Computed values

With r2SCAN, we obtain for Rh$_2$TeZn [P4/nmm] a volume per atom of 19.5 Å3/atom.
With r2SCAN, we obtain for hydrogen in an interstitial position ($\mathrm{H_{i}}$) in Lu$_3$Pd$_4$Y$_4$ [I4/mmm] a H–host binding energy for a single guest atom of 1.17 eV, a volume occupied by a single inserted H atom of 2.3 Å^3 and a M$_{tot}$(host cell + one H atom) − M$_{tot}$(host cell) of 0.74 Bohr magnetons.
Calculations on AlNa$_3$O$_3$ [C2/m] with G₀W₀@r2SCAN yield a calculated smallest direct gap from G0W0 with spin-orbit coupling of 6.38 eV and a calculated energy of the minimum direct gap above E$_g$ in G₀W₀ with SO coupling of 0.25 eV.
With the study of doping limits (r2SCAN, against HSE06's band edges), we obtain for Ag$_4$S$_8$Sc$_3$Y [P3m1] a p-type pinning energy relative to the VBM of 0.88 eV, an n-type Fermi-level pinning position below the conduction band edge of 1.27 eV and a minimum of the electron and hole doping limits of 0.88 eV.
Calculations on hydrogen in an interstitial position ($\mathrm{H_{i}}$) in rock-salt CV with r2SCAN (remark: in a cell of 16 atoms) yield a H–host binding energy for a single guest atom of -1.62 eV and a volume occupied by a single inserted H atom of 3.3 Å^3.
Calculations on Nb3Mn2Si3 [Cmcm] with r2SCAN yield a volume per atom of 14.6 Å3/atom.
Calculations on Nb$_5$Se$_4$ [I4/m] with r2SCAN+rVV10 yield a volume per atom of 18.7 Å3/atom.
With r2SCAN, we obtain for K7AgCrV8Te7O48 [P3] a mass per unit volume of 3.98 g cm⁻³, an energy relative to competing phases of 68 meV/atom and a cohesion energy of 4.59 eV atom⁻¹.